DFT results

[mBJ] ZrI3 in #155: computed difference between the lowest direct gap and the fundamental band gap in mBJ = 0.11 eV